rev-vdW-DF2 gives tetragonal FeBiO3 (+0.8% biaxial strain in the (001) plane) an ε⊥ (normal to the (001) plane) of -1.035 %.

PBE gives Cu2ZnSnS4 (I-42m) (-0.8% biaxial strain in the (001) plane) an ε⊥ (normal to the (001) plane) of 0.975 %.

PBE gives FeCuBaYO5 (P4mm, tetragonal) (-1% biaxial strain in the (001) plane) (remark: doubtful) an ε⊥ (normal to the (001) plane) of 1.346 %.

PBE predicts that rutile GeO2 (P42/mnm, tetragonal) (+0.75% biaxial strain in the (001) plane) has an ε⊥ (normal to the (001) plane) of -0.440 %.

PBEsol gives NiK2O2 (I4/mmm, tetragonal) (-2.4% biaxial strain in the (001) plane) an ε⊥ (normal to the (001) plane) of 1.236 %.

PBEsol gives CuIr2 (I4/mcm, tetragonal) (+1% biaxial strain in the (001) plane) an ε⊥ (normal to the (001) plane) of -0.980 %.

PBE gives InSc2N3 (I4/mmm, tetragonal) (-0.5% biaxial strain in the (001) plane) an ε⊥ (normal to the (001) plane) of 0.395 %.

r2SCAN predicts that VY2PO8 (I-4m2, tetragonal) (-1% biaxial strain in the (001) plane) has an ε⊥ (normal to the (001) plane) of 0.556 %.

r2SCAN gives Ru2TaTi (P4/mmm, tetragonal) (-0.5% biaxial strain in the (001) plane) an ε⊥ (normal to the (001) plane) of 0.694 %.

PBEsol gives T-phase NbAgO3 (-1% biaxial strain in the (001) plane) an ε⊥ (normal to the (001) plane) of 0.482 %.

PBEsol predicts that K2MgH4 (I4/mmm) (+2.4% biaxial strain in the (001) plane) has an ε⊥ (normal to the (001) plane) of -1.232 %.

PBEsol predicts that SnRuSr2O6 (I4/m, tetragonal) (-1.6% biaxial strain in the (001) plane) has an ε⊥ (normal to the (001) plane) of 1.250 %.

PBEsol predicts that CuCa2O2Cl2 (I4/mmm, tetragonal) (-1.2% biaxial strain in the (001) plane) has an ε⊥ (normal to the (001) plane) of 1.795 %.

PBEsol predicts that CuPdLa2Sb4 (P-4m2, tetragonal) (+1.5% biaxial strain in the (001) plane) has an ε⊥ (normal to the (001) plane) of -1.714 %.

PBE gives Ni2Fe3 (P4/mmm, tetragonal) (-2.4% biaxial strain in the (001) plane) an ε⊥ (normal to the (001) plane) of 2.286 %.

PBEsol gives Fe2YSi2 (I4/mmm, tetragonal) (+2% biaxial strain in the (001) plane) an ε⊥ (normal to the (001) plane) of -1.824 %.

LDA gives Ni3Pt3CoMn (P-4m2, tetragonal) (-2.25% biaxial strain in the (001) plane) an ε⊥ (normal to the (001) plane) of 2.462 %.

PBEsol gives rutile-type WO2 (+2.4% biaxial strain in the (001) plane) an ε⊥ (normal to the (001) plane) of -1.242 %.

PBEsol predicts that V2Nb3N5 (I4/mmm, tetragonal) (-0.5% biaxial strain in the (001) plane) has an ε⊥ (normal to the (001) plane) of 0.364 %.

PBEsol gives PbBr2 (P42/mnm) (+0.5% biaxial strain in the (001) plane) an ε⊥ (normal to the (001) plane) of -0.641 %.

PBEsol predicts that chalcopyrite ZnSiAs2 (-1% biaxial strain in the (001) plane) has an ε⊥ (normal to the (001) plane) of 0.979 %.

PBE predicts that ZrNbCN (P4mm) (-3% biaxial strain in the (001) plane) has an ε⊥ (normal to the (001) plane) of 1.444 %.

r2SCAN gives Pb4C3Ge (P-4m2, tetragonal) (-2% biaxial strain in the (001) plane) an ε⊥ (normal to the (001) plane) of 2.189 %.

PBEsol predicts that Ba2FeNbO6 (P4/mmm) (-2% biaxial strain in the (001) plane) has an ε⊥ (normal to the (001) plane) of 2.238 %.